DFT results

crystal & space group & case & method & remark & net spin magnetization integrated over the cell [Bohr magnetons] & largest local spin magnetic moment μ$_{spin}$ [Bohr magnetons] \\
\hline
Hg$_{2}$S$_{3}$SeZn$_{2}$ & Pm & neutral Zn vacancy defect (Vac$_{Zn}$) (next to 3 S and 1 Se), supercell size: 32 atoms & mBEEF & doubtful & 0.154 & 0.058 \\